First-principles data

Formula; Symmetry; Functional; Remark; Onset of direct absorption at 1 per μm [eV]; Calculated onset above band gap [eV]; Onset of direct absorption at 10 per μm [eV]; Direct absorption at 589 nm [per μm]; Efficiency of an ideal solar cell 0.5 μm thick by direct absorption [%]
Cs3NaRe6(CN)6Se8; Pmn21; r2SCAN shifted to the HSE06 gap; -; 2.95; 0.15; 3.46; 0.00; 3.5
HoCeH2I4; P-6m2; r2SCAN+rVV10 shifted to the HSE06 gap; 4f levels left out; 3.38; 0.05; 6.00; 0.00; 1.5
barium gallium selenide BaGa2Se4; Cccm; r2SCAN+rVV10 shifted to the HSE06 gap; -; 3.76; 0.94; 3.93; 0.00; 0.5
cadmium(II) iodide; P-3m1; r2SCAN shifted to the HSE06 gap + SOC; -; 3.36; 0.47; 3.90; 0.00; 1.9
VZnP2O7; P-1; r2SCAN+U shifted to the HSE06 gap; -; 4.69; 1.51; 7.66; 0.00; 0.3
MnCaOSe; Cmc21; r2SCAN shifted to the HSE06 gap; -; 3.36; 0.11; 3.61; 0.00; 2.0
potassium thallium lead chloride K2Tl2PbCl6; C2/m; r2SCAN shifted to the HSE06 gap + SOC; -; 3.72; 0.11; 3.84; 0.00; 0.5
Fr3LaF6; C2/m; r2SCAN shifted to the HSE06 gap; -; 7.67; 0.61; 8.80; 0.00; 0.0
BaSeF; C2/m; r2SCAN+rVV10 shifted to the HSE06 gap; -; 3.08; 0.14; 3.55; 0.00; 3.6
barium trimolybdate; P21/c; r2SCAN shifted to the HSE06 gap; -; 3.95; 0.19; 4.51; 0.00; 0.1
hafnium vanadium fluoride HfVF6; C2/m; r2SCAN+U shifted to the HSE06 gap; -; 4.23; 0.23; 4.28; 0.00; 0.0
SrHClF2; P21/m; r2SCAN shifted to the HSE06 gap; -; 7.17; 0.12; 8.50; 0.00; 0.0
TiCr4La4BaO15; C2/c; r2SCAN+U shifted to the HSE06 gap; -; 3.55; 0.13; 4.09; 0.00; 1.2
AcBaO2Br; I4mm; r2SCAN+rVV10 shifted to the HSE06 gap; -; 4.48; 0.25; 5.44; 0.00; 0.0
rubidium thulium yttrium selenide Rb2TmYSe4; P2/m; r2SCAN+rVV10 shifted to the HSE06 gap; 4f levels left out; 3.56; 0.81; 3.63; 0.00; 0.9
MgSiO3; Pbcn; r2SCAN shifted to the HSE06 gap; -; 7.16; 0.53; 8.20; 0.00; 0.0